{"compound": "tetragonal (P42/nmc) Hf0.5Zr0.5O2 with Sr on 3.12% of the cation sites and W on 3.12% of the cation sites", "system": "stress-free, one quasi-random Hf15Zr15SrWO64 cell", "method": "r2SCAN+rVV10", "mean Born effective charge of Sr [e]": 2.57, "mean Born effective charge of Hf [e]": 5.33, "mean Born effective charge of Zr [e]": 5.39, "mean Born effective charge of W [e]": 6.17, "mean Born effective charge of O [e]": -2.65}